Computed values

Calculations on the Fe-Pd-Pt-Ni compound Fe$_{3}$Pd$_{2}$Pt$_{2}$Ni [I4mm] (1/1 superlattice) with PBEsol+DMFT yield a maximum dynamically screened moment of a d shell in the paramagnetic state of 2.757 μ_B and an instantaneous d-shell moment (maximum over sites) of 2.916 μ_B.